crystal, space group, system, method, result
BaNiO3, P63mc, "Hf substituting for Ba, 1 in 6", TASK, net spin moment of the cell 1.979 μB; largest spin moment on one atom 0.625 μB
Zr₃IrNi₂Zn₃, P6̄2m, "point defect Mn_Ni, 1 of 6 replaced", PET-OMat-S (machine-learned potential), substitution energy 1.16 eV
ordered In₀.₅Ga₀.₅Bi, -, "film, in (110) orientation,, slab thickness of about 13 Å, surface indexed in the ordered cell", TASK, work function 3.81 eV
ZrMoN₂, Pnma, -, PET-MAD-S 1.6 (machine-learned potential), bulk modulus 259 GPa